First-principles data

Task: estimate the r2SCAN+SOC result for the v(Pt)× defect in MgPtRh₂ (No. 123) (32-atom cell).
Answer: density of states within about 0.4 eV of the Fermi level 0.862 states/eV per atom

Q: What does HSE06 hybrid DFT give for the Oᵢ× defect in AlCoTa₄ (No. 124) (24-atom cell)?
A: The density of states within about 0.4 eV of the Fermi level is 0.549 states/eV per atom.

Q: What does r2SCAN meta-GGA give for a neutral Ge vacancy in Ba5Ge2Bi (I4/mcm) (32-atom cell)?
A: The density of states within about 0.4 eV of the Fermi level is 0.539 states/eV per atom.

Q: What does SCAN give for B₃V₂ (No. 63)?
A: The density of states within about 0.4 eV of the Fermi level is 0.378 states/eV per atom.

Q: What does DFT (PBEsol) give for the v(In)× defect in Fe₃In (No. 194) (24-atom cell)?
A: The density of states within about 0.4 eV of the Fermi level is 0.768 states/eV per atom, the spin polarisation near the Fermi level is -25.72 %, the net spin moment of the cell is 42.15 μB and the largest spin moment on one atom is 2.421 μB.

Task: estimate the mBEEF result for AlCa₂Ga₃Pt₄ (No. 115).
Answer: density of states within about 0.4 eV of the Fermi level 0.397 states/eV per atom

Q: What does rev-vdW-DF2 give for the v(Cu)× defect in CuGe₂La₂Pd (No. 187) (24-atom cell)?
A: The density of states within about 0.4 eV of the Fermi level is 0.656 states/eV per atom.

Task: estimate the DFT-LDA result for Pb substituting for In in In2Bi2Te5 (P-3m1) (1 in 8) (remark: doubtful).
Answer: density of states within about 0.4 eV of the Fermi level 0.355 states/eV per atom

Q: What does DFT-LDA give for AgNi5Te8 (I-4m2)?
A: The density of states within about 0.4 eV of the Fermi level is 0.655 states/eV per atom.

Q: What does HSE06 hybrid DFT give for NbNiSn (No. 216)?
A: The density of states within about 0.4 eV of the Fermi level is 0.762 states/eV per atom.

Q: What does SOGGA11 give for Ag3In4Sn (P3m1) (remark: doubtful)?
A: The density of states within about 0.4 eV of the Fermi level is 0.378 states/eV per atom.

Q: What does SOGGA give for Ni substituting for Co in WCo (P63/mmc) (1 in 18)?
A: The density of states within about 0.4 eV of the Fermi level is 0.928 states/eV per atom.

Task: estimate the r2SCAN meta-GGA result for the Hg(Ga) defect in Ga₂HfTi₂ (No. 127) (6.25% Hg) (remark: doubtful: the cells may differ in a second way, such as a distortion that only some of them made, so their differences needn't come from the stated change).
Answer: density of states within about 0.4 eV of the Fermi level 0.949 states/eV per atom

Task: estimate the DFT (PBEsol) result for a neutral Pt vacancy in Sc3Pt2Zn9 (C2/m) (28-atom cell).
Answer: density of states within about 0.4 eV of the Fermi level 0.542 states/eV per atom

Task: estimate the r2SCAN meta-GGA result for the Znᵢ× defect in La₂Ru₂Zn (No. 12) (30-atom cell).
Answer: density of states within about 0.4 eV of the Fermi level 0.614 states/eV per atom

Q: What does r2SCAN+rVV10 give for MnPdNi (P-6m2)?
A: The density of states within about 0.4 eV of the Fermi level is 0.606 states/eV per atom, the spin polarisation near the Fermi level is -45.41 % and the largest spin moment on one atom is 3.922 μB.